DFT results

The recoil ejection of N from the surface of bare cubic TaN(100) (kick along the outward normal to the N atom, which has 5 N-Ta bonds to the surface and is outermost, 0.77 nm² cell at 0 K, one trajectory after a recoil of 7.99 eV) was studied in r2SCAN molecular dynamics, where its greatest force pulling the N back equals 4.73 eV/Å, its rise of the N at the greatest force equals 1.60 Å, its angle of its flight from the normal (as the N comes clear) equals 13 degrees, its kinetic energy of its lateral motion (as the N comes clear) equals 0.02 eV, its kinetic energy of the slab (as the N comes clear) equals 0.24 eV and its largest displacement in the slab (as the N comes clear) equals 0.12 Å.
Within r2SCAN molecular dynamics, the recoil ejection of N from the surface of bare AlN(10-10) (kick 25° from the outward normal at a random open azimuth to the N atom, which has 3 N-Al bonds to the surface and is outermost, 0.93 nm² cell at 0 K, one trajectory after a recoil of 10.47 eV) is found to have a greatest force pulling the N back of 5.89 eV/Å, a rise of the N at the greatest force of 1.06 Å, an angle of its flight from the normal (as the N comes clear) of 27 degrees, a kinetic energy of its lateral motion (as the N comes clear) of 0.20 eV, a kinetic energy of the slab (as the N comes clear) of 0.60 eV and a largest displacement in the slab (as the N comes clear) of 0.55 Å.